DFT results

## m-HfO2, barium at the hafnium position, net magnetization 1 μB (q = +1), 0 μB (q = 0)
HSE06 + one-dimensional multiphonon theory results
remark: the host also self-traps holes; from an extrapolated curve; near or past the s-wave limit, so it only shows fast capture; such values missed their lab check badly, and real capture can be far faster
hole capture cross section by direct multiphonon emission at 300 K for the defect in charge state 0: 2.4e-14 cm²
hole capture cross section by direct multiphonon emission at 150 K for the defect in charge state 0: 3e-14 cm²
hole capture cross section by direct multiphonon emission at 450 K for the defect in charge state 0: 2.1e-14 cm²
direct multiphonon hole capture coefficient at 300 K for the defect in charge state 0: 1.6e-07 cm³/s
apparent activation energy Eσ for hole capture at charge 0, from the cross-section near 300 K: -0.01 eV